First-principles data

r²SCAN + spin-orbit coupling run on Cs3AlP2 [#14] finished: E_g (r2SCAN+SOC) = 1.48 eV
r²SCAN run on InTaO4 (indium orthotantalate) [#60] finished: mean atoms-in-molecules (AIM) charge on In = 2.01 e, mean atoms-in-molecules (AIM) charge on Ta = 3.05 e, mean atoms-in-molecules (AIM) charge on O = -1.26 e
r²SCAN run on Tb2ZrS5 [Pnma] finished: nearest-neighbour Zr–S distance = 2.52 Å, nearest-neighbour Tb–S distance = 2.82 Å
r²SCAN run on ordered Sr0.5Ca2.5Zn2 [#123] finished: mean atoms-in-molecules (AIM) charge on Ca = 1.21 e, mean atoms-in-molecules (AIM) charge on Zn = -1.49 e